Simulation summary

- CFN (space group Imm2): HSE06+D3 (remark: doubtful: two programs disagree under rVV10) lattice constant a 4.262 Å